DFT (r2SCAN) run on Na2Cd2O3 (P21/c) finished: cadmium 4d occupation number per atom = 9.9, cadmium 4d band centre (filled states only, valence band top at zero) = -6.94 eV, oxygen 2p occupation number per atom = 5.3, oxygen 2p band centre (filled states only, valence band top at zero) = -1.68 eV
DFT (r2SCAN) run on Mg3GeN (Pm-3m) finished: average net Bader charge per Mg atom = 1.65 e, average net Bader charge per Ge atom = -2.40 e, average net Bader charge per N atom = -2.54 e
DFT (r2SCAN) run on Zr8FeGa2 (C2/m) finished: TC = 21 K, magnetic transition temperature (MFA) = 32 K, Weiss temperature = 32 K, spin wave (SW) bandwidth WSW = 55 meV
DFT (r2SCAN) run on Zr6AgBi (Fmmm) finished: imaginary part of the interband dielectric function at 3 eV = 16, imaginary part of the interband dielectric function at 5 eV = 9.8